Task: estimate the PBEsol result for a (10-10) slab of hafnium cobalt germanide Hf<sub>2</sub>Co<sub>3</sub>Ge (space group P6<sub>3</sub>/mmc, #194) (8.6 Å thick film).
Answer: work function 4.11 eV

Task: estimate the HSE06 result for a (010) slab of sodium chromium fluoride Na<sub>2</sub>CrF<sub>4</sub> (space group P2<sub>1</sub>/c, #14) (4.7 Å thick film).
Answer: net moment 0.57 μB per atom